Computed values

Crystal	System	Method	Remark	Result
Ga dangling bond with two As and one O back-bond near the Al$_{2}$O$_{3}$/Ga-terminated GaAs(001) interface	0.5 Å into the GaAs from interface 2, the lower cation-terminated (001) face of GaAs against Al2O3, Fermi level at the VBM of GaAs, against H2 molecules	r²SCAN	one site in one model; not checked against measurements	formation energy starting from the H-saturated site, charge state q = +1 0.40 eV; formation energy starting from the H-saturated site, charge state q = 0 0.94 eV; formation energy starting from the H-saturated site, charge state q = -1 1.74 eV
O DB with two Hf back bonds near the amorphous HfO$_{2}$/monolayer WS$_{2}$ interface	1.2 Å into the amorphous HfO2 from interface 1, Fermi level at the VBM of monolayer WS2, against H2 molecules	r²SCAN+rVV10	one site in one model; not checked against measurements	formation energy starting from the H-saturated site, charge state q = -1 2.18 eV
•Si≡O3 defect near the interface of SiO$_{2}$ on Si-strained Si$_{0.5}$Ge$_{0.5}$(001)	3.2 Å into the amorphous SiO2 from interface 2, Fermi level at the VBM of Si0.5Ge0.5, against H2 molecules	r²SCAN	one site in one model; not checked against measurements	formation energy starting from the H-saturated site, charge state q = +1 2.64 eV; formation energy starting from the H-saturated site, charge state q = 0 1.88 eV; formation energy starting from the H-saturated site, charge state q = -1 2.62 eV
three-Hf-backed O dangling-bond trap near the amorphous HfO$_{2}$/single-layer MoS$_{2}$ interface	1.5 Å into the amorphous HfO2 from interface 2, Fermi level at the VBM of monolayer MoS2, against H2 molecules	r²SCAN+rVV10	one site in one model; not checked against measurements	formation energy starting from the H-saturated site, charge state q = 0 2.49 eV; formation energy starting from the H-saturated site, charge state q = -1 2.59 eV
O dangling bond on a single Si near the SiO$_{2}$/Si(001) interface (model 3)	5.4 Å into the amorphous SiO2 from interface 1, Fermi level at the VBM of Si, against H2 molecules	HSE06	one site in one model; not checked against measurements	formation energy starting from the H-saturated site, charge state q = 0 3.16 eV; formation energy starting from the H-saturated site, charge state q = -1 3.05 eV
a Si dangling bond (backed by three O) near the interface of nitrided SiO2 on Si0.75Ge0.25(110) strained to Si	6.1 Å into the amorphous SiO2 from interface 1, Fermi level at the VBM of Si0.75Ge0.25, against H2 molecules	HSE06	one site in one model; not checked against measurements	formation energy starting from the H-saturated site, charge state q = +1 1.85 eV; formation energy starting from the H-saturated site, charge state q = 0 1.94 eV; formation energy starting from the H-saturated site, charge state q = -1 3.78 eV
Ge dangling bond backed by two Ge atoms and one Si atom near the interface of SiO$_{2}$ on Si$_{0.25}$Ge$_{0.75}$(001) at its own lattice constant	0.5 Å into the Si0.25Ge0.75 from interface 2, Fermi level at the VBM of Si0.25Ge0.75, against H2 molecules	HSE06	one site in one model; not checked against measurements	formation energy starting from the H-saturated site, charge state q = +1 1.54 eV; formation energy starting from the H-saturated site, charge state q = 0 1.01 eV; formation energy starting from the H-saturated site, charge state q = -1 1.02 eV
near-interface Si dangling bond with three Si neighbours in Al:HfO$_{2}$/SiO$_{2}$/Si(001)	0.7 Å into the Si from interface 1, the upper (001) face of Si against SiO2, Fermi level at the VBM of Si, against H2 molecules	HISS	one site in one model; not checked against measurements	formation energy starting from the H-saturated site, charge state q = +1 1.06 eV; formation energy starting from the H-saturated site, charge state q = 0 1.18 eV; formation energy starting from the H-saturated site, charge state q = -1 2.38 eV
O DB with two Al back bonds near the amorphous Al$_{2}$O$_{3}$/monolayer MoS$_{2}$ interface	1.2 Å into the amorphous Al2O3 from interface 1, Fermi level at the VBM of monolayer MoS2, against H2 molecules	HSE06+D3(BJ)	one site in one model; the defect moves or rebonds away from this site; includes a wider rearrangement of the stack; not converged with the cell's size; its depth differs with its charge; not checked against measurements	formation energy starting from the H-saturated site, charge state q = +1 2.04 eV
Si2N• center near the Si$_{4}$O$_{5}$N$_{2}$/Si(001) interface	4.5 Å into the amorphous Si4O5N2 from interface 2, Fermi level at the VBM of Si, against H2 molecules	HISS	one site in one model; not checked against measurements	formation energy starting from the H-saturated site, charge state q = 0 2.79 eV; formation energy starting from the H-saturated site, charge state q = -1 2.74 eV
C dangling bond (backed by three Si, a C adatom on the hollow site) near the interface of SiO2 on the polar faces of 4H-SiC (model 3)	0.4 Å into the amorphous SiO2 from interface 1, the Si face, (0001), of 4H-SiC against SiO2, Fermi level at the VBM of 4H-SiC, against H2 molecules	r²SCAN	one site in one model; not checked against measurements	formation energy starting from the H-saturated site, charge state q = +1 2.54 eV; formation energy starting from the H-saturated site, charge state q = 0 2.33 eV; formation energy starting from the H-saturated site, charge state q = -1 4.05 eV
O DB with two Al back bonds near the amorphous Al$_{2}$O$_{3}$/monolayer WSe$_{2}$ interface	1.5 Å into the amorphous Al2O3 from interface 1, Fermi level at the VBM of monolayer WSe2, against H2 molecules	HSE06+D3(BJ)	one site in one model; not checked against measurements	formation energy starting from the H-saturated site, charge state q = -1 1.44 eV